Simulation summary

According to binary-encounter-Bethe (BEB) theory on G0W0 levels//ωB97X-D3(BJ), gaseous CrO2(OH) (name: hydroxodioxochromium) (remark: not checked against measurements) has an electron-impact total ionization cross section (TICS) at 100 eV of 8.36 Å², an electron-impact total ionization cross section (TICS) at 200 eV of 7.40 Å², an electron-impact total ionization cross section (TICS) at 500 eV of 4.77 Å² and an electron-impact total ionization cross section (TICS) at 1000 eV of 3.01 Å².
According to binary-encounter-Bethe (BEB) theory on G0W0 levels//ωB97X-D3(BJ), gaseous POCl (name: chlorooxophosphorus) (remark: not checked against measurements) has an electron-impact total ionization cross section (TICS) at 100 eV of 7.58 Å², an electron-impact total ionization cross section (TICS) at 200 eV of 6.05 Å², an electron-impact total ionization cross section (TICS) at 500 eV of 3.56 Å² and an electron-impact total ionization cross section (TICS) at 1000 eV of 2.15 Å².
At the binary-encounter-Bethe (BEB) theory on G0W0 levels//ωB97X-D3(BJ) level, gaseous SiH3(tBu) (name: (tert-butyl)silane) (remark: not checked against measurements) shows an electron-impact total ionization cross section (TICS) at 100 eV of 15.6 Å², an electron-impact total ionization cross section (TICS) at 200 eV of 12.0 Å², an electron-impact total ionization cross section (TICS) at 500 eV of 6.88 Å² and an electron-impact total ionization cross section (TICS) at 1000 eV of 4.13 Å².
According to binary-encounter-Bethe (BEB) theory on G0W0 levels//ωB97X-D3(BJ), gaseous Hf(vinyl)Cl3 (name: trichloro(vinyl)hafnium) (remark: not checked against measurements) has an electron-impact total ionization cross section (TICS) at 100 eV of 18.5 Å², an electron-impact total ionization cross section (TICS) at 200 eV of 14.4 Å², an electron-impact total ionization cross section (TICS) at 500 eV of 8.28 Å² and an electron-impact total ionization cross section (TICS) at 1000 eV of 4.98 Å².